When cubic FeTaP in F-43m is calculated with r2SCAN meta-GGA, the formation energy is -0.56 eV per atom.

We ran r2SCAN meta-GGA on NH4Ga(HPO3)2 in P63 and found that its formation energy is -1.42 eV per atom.

We ran r2SCAN+rVV10 on Cd2GeTe4 in I-42m and found that its formation energy is -0.29 eV per atom.

We ran GGA-PBEsol on cubic BiTlPt in F-43m and found that its formation energy is -0.12 eV per atom.